An O atom (neighbours Ga at 1.87 Å (which has 4 O), Zn at 1.97 Å (2 O), Zn at 1.99 Å (4 O), Zn at 2.17 Å (4 O); 2.87 Å from the defect) at an O vacancy (charge +1; the missing O was bonded to 1 Ga and 2 Zn; nearest metals Zn at 1.5 Å, Ga at 2.0 Å, Zn at 2.8 Å, Ga at 3.0 Å and Zn at 3.1 Å) in a-GaZnO (Ga:Zn = 2:1) was studied in r2SCAN (remark: not checked against measurements; a learned potential made the glass; this form is never the stable one in HSE06), where its ¹⁷O isotropic hyperfine coupling constant equals -68.2 MHz, its oxygen-17 principal hyperfine parameter A of smallest magnitude equals -57.0 MHz, its intermediate-magnitude principal value of the ¹⁷O hyperfine tensor equals -57.3 MHz and its ¹⁷O hyperfine principal value (largest in magnitude) equals -90.3 MHz.
The exchange of a solute Cr atom with a neighboring Rh vacancy in cubic Rh (space group No. 225) (migration path of 2.69 Å, initial-to-final site vector (0, 0.5, 0.5) in crystal coordinates) was studied in PBEsol (remark: not checked against measurements), where its forward hop barrier equals 1.58 eV.
Within RPA+rSE@PBEsol//r2SCAN+rVV10, acetylacetone (enol) adsorbed on α-cristobalite SiO2(101) with 2.4 OSiMe3 and 2.4 OH per nm² (undissociated, 0.61 molecules/nm²) (remark: not checked against measurements; distant slab atoms move, so it may depend on the cell's size; one of several forms of this termination; at best metastable, as a reacted form is lower in r2SCAN+rVV10) is found to have a binding energy to the surface (negative if bound) of -0.74 eV.
Within PW6B95-D3(BJ)//ωB97X-D3(BJ), the reactant complex of the gas-phase reaction Ru(dmbd)(CO)2 + Si(OH)(NH2)3 → RuH(OSi(NH2)3)(dmbd)(CO)2 (singlet; second reactant: a molecular model of a silanol on nitride; surface modeled: silicon nitride; dmbd: 2,3-dimethylbutadiene) (remark: not checked against measurements) is found to have a ΔH_298 with respect to the isolated reactants of -106.8 kJ/mol.
Within PBEsol, amorphous-phase Mo₈₀N₂₀ (quenched from the melt) (remark: a learned potential made the glass) is found to have a typical distance from each N atom to its closest N neighbor of 3.09 Å, a representative nearest-Mo distance for N atoms of 2.03 Å and a typical distance from each Mo atom to its closest Mo neighbor of 2.58 Å.
the reaction AlH(CH3)2Cl* + Ir(CO)3* → Al(CH3)2Cl* + IrH(CO)3* on Al/Ir-terminated IrAl(110) was studied in RPBE//rev-vdW-DF2 (remark: this method puts whole depositions too far uphill; a bond is so stretched that an adsorbate may be little more than its pieces), where its ΔE_rxn (species adsorbed separately) equals 0.43 eV.
Within LAK on r2SCAN geometries, an O atom (bonded to 2 In and 1 Zn; 3.21 Å from the defect) at interstitial H (charge -1; as H on metal; nearest metals Ga at 1.6 Å, Zn at 3.1 Å, Zn at 3.2 Å, Ga at 3.2 Å and Zn at 3.3 Å) in low-density a-InGaZnO₄ model with ρ = 5.24 g·cm⁻³ (remark: such values missed their lab check; a learned potential made the glass; usually not the lowest form at this charge) is found to have a ¹⁷O NMR quadrupolar coupling parameter C_Q of 4.67 MHz.
Within rev-vdW-DF2, Ru(hfac)(CO) adsorbed on Ru(0001) (hfac: hexafluoroacetylacetonate) is found to have a longest carbon-carbon bond length in the adsorbate of 1.54 Å and a longest C-F bond length in the adsorbate of 1.37 Å.
Within LAK + Landauer transport, Cu segregated at the fcc Al Σ5 (210)[001] symmetric tilt GB (interstitial solute, N/A = 2.8 nm⁻²) (remark: the same calculation in r2SCAN missed its lab check on pure metals' clean boundaries; may not be converged) is found to have an added area-specific resistance vs. the undoped boundary of -0.025 fΩ m², an AR of 0.425 fΩ m², an average probability of electron reflection of 37.0 % and a Landauer conductance per unit area of 0.8720 ×10¹⁵ S/m².
Within PBEsol on r2SCAN+rVV10 geometries, a vacuum-separated Hf₀.₅Zr₀.₅O₂ (100) slab containing 6 cation planes and constructed from the non-centrosymmetric orthorhombic structure (space group Pca2_1) (polar axis c, Hf and Zr in alternate planes, 1×2 cell, bare, doped with 1 Sr for Hf and 1 O vacancy per 51 Å² cell, dopants in the middle layers) (remark: not checked against measurements) is found to have a ΔE_sol (host + rock-salt SrO → doped host + monoclinic HfO₂) of 1.067 eV per Sr.
An O atom (bonded to 3 In at 2.07 to 2.26 Å) in amorphous In-Ga oxide (In:Ga = 3:1) (defect-free, quenched sample 2) was studied in r2SCAN with semicore states (remark: such values missed their lab check; a learned potential made the glass), where its ¹⁷O NMR quadrupolar coupling parameter C_Q equals 2.46 MHz.
Within r2SCAN, wurtzite GaN with Gd on 41.7% of the cation sites (stress-free, one quasi-random Ga28Gd20N48 cell, uniform polarization reversal through the layered hexagonal structure) (remark: not checked against measurements) is found to have a ΔEsw (switching barrier) of 204.7 meV per formula unit and an energy of the switched state relative to the initial state, with the dopant sites unchanged of -8.0 meV per formula unit.
the aqueous conversion of [La(C2H3O2)(H2O)8]²⁺ (tricapped trigonal prismatic, singlet, ligand bound by 1 carboxyl O) to [La(C2H3O2)(H2O)7]²⁺ (tricapped trigonal prismatic, singlet, ligand bound by 2 carboxyl O) (balanced by liquid water; ligand, in any protonation state: acetate) was studied in ωB97M-V/SMD//B3LYP-D4 with no outer waters (remark: not checked against measurements), where its standard-state Gibbs free energy change (25 °C) equals -8.0 kJ/mol.
Within rev-vdW-DF2, the step in which adsorbed RhCl₃ and adsorbed H react to give adsorbed RhCl₂ and adsorbed HCl on Al/Rh-terminated RhAl(110) (remark: this method puts whole depositions too far uphill) is found to have a ΔE_rxn (species adsorbed separately) of 0.59 eV.
The reaction SbH3(g) → SbH2* + H* (dissociative adsorption) at neighbouring atoms of two dimers in one row (bare Ge and bare Ge) on clean Ge(001)-(2×1) surface (periodic surface cell, 2.56 nm²) was studied in HSE06-D3(BJ)//r2SCAN+rVV10 (remark: r2SCAN+rVV10 missed its lab check on barriers; a barrierless path may exist), where its activation barrier from the adsorbed state equals 0.38 eV, its ETS relative to separated reactants equals -0.66 eV and its reverse activation energy equals 1.20 eV.
Within HSE06, an N dangling bond (backed by three Al) with S in place of the N near the interface of Al2O3 on Al0.25Ga0.75N(0001) (1.3 Å into the Al0.25Ga0.75N from interface 2, the N face, (000-1), of Al0.25Ga0.75N against Al2O3) (remark: one site in one model; not checked against measurements) is found to have a passivation reaction energy (negative if exothermic) exchanging atoms with orthorhombic S8 and N2 molecules (Fermi level at mid-gap of Al0.25Ga0.75N) of -1.20 eV.
Within transition-state theory on rev-vdW-DF2//r2SCAN+rVV10, the reaction C5H13O2Si* + H2O → C5H14O3Si + H* at a full inhibitor layer of trimethoxy(propyl)silane (bound by Si(nPr)(OMe)3 → SiC5H13O2* + CH2O* + ½ H2; 2.0 per nm²) on bare W(110) slab (surface cell area 1.48 nm², p = 10 Pa) (remark: r2SCAN+rVV10 missed its lab check on layers' densities and losses; a lower path may exist; other bonds change too; the reference surface relaxed to a lower form; with estimated vibrations) is found to have a log10 of the first-order rate constant for reaction of the adsorbed species, in s⁻¹, at 250 °C of 3.4.
A Zn(Si) center in hexagonal Si₂Ta (space group No. 180) (rich limits from the elemental reference phases or the onset of spontaneous vacancy formation, neglecting secondary compound phases) was studied in RPBE on r2SCAN geometries (remark: not checked against measurements), where its E_sol(Zn), Ta-rich, μ_Zn = E_bulk(Zn) equals -0.01 eV and its E_sol(Zn), Si-rich, μ_Zn = E_bulk(Zn) equals 0.65 eV.
Ta(Hf)–Hᵢ in monoclinic HfO₄Zr (space group No. 7) (polar orthorhombic polymorph, Hf/Zr ordered in alternate (001) layers, net charge 0, local symmetry C1) was studied in r2SCAN, where its hydrogen–tantalum bond distance in the defect center equals 1.783 Å and its net spin magnetic moment equals 0 μB.
interstitial H in amorphous In-Zn-O with an In/Zn atomic ratio of 1/1 (162-atom model no. 3) was studied in DD-PBE0 + transition-state theory with r2SCAN prefactors (remark: a learned potential made the glass; the activation energy is too high, to judge by measurements), where its log10 of the defect diffusion coefficient in cm²/s for charge state +1 at 100 °C equals -15.4, its log10 of the defect diffusion coefficient in cm²/s for charge state +1 at 200 °C equals -12.4, its log10 of the defect diffusion coefficient in cm²/s for charge state +1 at 300 °C equals -10.5 and its log10 of the defect diffusion coefficient in cm²/s for charge state +1 at 400 °C equals -9.1.
orthorhombic NbZn₁₆ (space group No. 63) was studied in r2SCAN+rVV10//rev-vdW-DF2 (remark: not checked against measurements), where its formation energy equals -0.06 eV/atom.
Within RPBE//rev-vdW-DF2, dissociation of adsorbed CH₃CH₂CHCH₂ into adsorbed CH₃CH₂CHCH and an adsorbed H atom on Si-terminated PtSi(011) (axes b < a < c) is found to have an activation barrier relative to the adsorbed reactant of 1.72 eV and an apparent activation energy relative to the gas-phase reactant of 0.74 eV.
a single W adatom on suspended single-layer 1H-MoS₂ in which one vertical S pair is replaced by O was studied in r2SCAN+rVV10 (remark: not checked against measurements), where its through-sheet diffusion barrier from where the atom lands equals 3.66 eV.
[La(C₂O₄)(H₂O)₇]⁺ in aqueous solution (capped square antiprismatic, singlet, ligand bound by 2 carboxyl O; ligand, in any protonation state: oxalate) was studied in ωB97M-V/SMD//B3LYP-D4 with no outer waters, where its IAO net charge q(La) equals 1.67 e, its intrinsic atomic orbital charge on the oxalate ligand equals -1.58 e, its average IAO charge per water ligand equals 0.13 e and its IAO charge on the most positive H equals 0.425 e.
An O atom (bonded to 1 In, 1 Ga and 1 Zn; to 2 In, 1 Ga and 1 Zn without the defect; 2.81 Å from the defect) at an O vacancy (charge 0; the missing O was bonded to 1 In, 2 Ga and 1 Zn; nearest metals In at 1.7 Å, Ga at 2.0 Å, Zn at 2.1 Å, Ga at 2.2 Å and In at 3.7 Å) in amorphous In-Ga-Zn oxide (In:Ga:Zn = 3:1:2) was studied in LAK on r2SCAN geometries (remark: such values missed their lab check; a learned potential made the glass; it may ionize in a larger cell), where its ¹⁷O NMR quadrupolar coupling parameter C_Q equals 3.68 MHz.
Within r2SCAN+rVV10, a C atom (in C14H17Ru; bonded to 3 H and C; one of 2 alike) of reacted Ru(EtCp)2 (split into C14H17Ru (on Al and Ru) and H (on Ru)) on clean RuAl(110) (adsorbed at a surface density of 1.00 × 10¹⁴ per cm²) (remark: other products may be lower) is found to have an interatomic distance between bonded C and H atoms of 1.09 Å, a bond distance R(C–C) of 1.53 Å and a z coordinate relative to the highest non-hydrogen atom of the slab without adsorbate of 4.0 Å.
Within r2SCAN with HSE06 band edges + a hydrogenic model with r2SCAN's band mass, a H(O) center in alpha-Ga₂O₃ (remark: the host's gap may be too narrow; this method missed its lab check) is found to have a (+/0) level relative to the valence band maximum of 4.62 eV and a donor ionization energy (+/0) of 0.02 eV. Experimentally, Ga2O3 (β, C2/m) has a defect level below the conduction band of 20 meV (for H, donor).
The reaction OH* + PhSH → SPh* + H2O (PhSH = benzenethiol) on amorphous HfO₂ with 6.7×10¹⁴ OH/cm² (simulation cell cross-section 1.19 nm²) was studied in optB88-vdW//r2SCAN+rVV10 (remark: r2SCAN+rVV10 missed its lab check on barriers; an approximate top, which may be no true saddle; one patch of a glass that a learned potential made), where its Ea from the adsorbed state equals 0.13 eV and its ETS relative to the separated reactants equals -0.99 eV.
a free pair of neutral iron and bromine atoms (lowest-energy state found, with respect to the isolated atoms) was studied in scalar-relativistic ωB97M-V (remark: not checked against measurements), where its interaction energy ΔE_int at 0.25 Å equals 9429.9 eV, its interaction energy ΔE_int at 0.3 Å equals 6200.5 eV, its interaction energy ΔE_int at 0.35 Å equals 4189.0 eV, its interaction energy ΔE_int at 0.4 Å equals 2845.0 eV, its interaction energy ΔE_int at 0.45 Å equals 2004.1 eV and its interaction energy ΔE_int at 0.5 Å equals 1461.7 eV.
Within r2SCAN-D4//ωB97X-D3(BJ), the gas-phase electron-impact dissociative ionization AlCl₂(SH) + e⁻ → SH⁺ + AlCl₂ + 2e⁻ (remark: not checked against measurements) is found to have a 0 K thermochemical threshold energy of 14.22 eV.
antipolar orthorhombic (Pbca) HfO2 with Mg on 3.12% of the cation sites and compensating vacancies on 1.56% of the O sites (clamped to the polar phase's (001) plane at -2% biaxial strain, in its own lowest orientation, one quasi-random Hf31MgO63 cell) was studied in HSE06 on r2SCAN+rVV10 geometries (remark: not checked against measurements), where its theoretical Eg (counting any defect levels) equals 5.51 eV.
F on O's site in amorphous Ga-Zn oxide (Ga:Zn = 1:1) (at an O site originally bonded to Ga at 1.80 Å, Zn at 1.85 Å, Zn at 1.96 Å) was studied in HISS (remark: a learned potential made the glass; not checked against measurements; one site in one model; includes a lasting rearrangement of the glass), where its energy change on filling the oxygen vacancy from ½F₂ (charge 0 before and +1 after, Fermi level at the conduction band edge, negative if favourable) equals -3.26 eV and its energy change on filling the oxygen vacancy from ½F₂ (charge +2 before and +1 after, Fermi level at the conduction band edge, negative if favourable) equals -5.54 eV.